DFT results

r²SCAN+rVV10 with HSE06 band edges gives orthorhombic AlGaN2(010) [wurtzite (10-10)] covered by orthorhombic Mo2C(010) (remark: this method failed a lab check: a barrier's change between two metals on one substrate) an electron barrier height of 1.59 eV and a hole barrier height of 2.79 eV.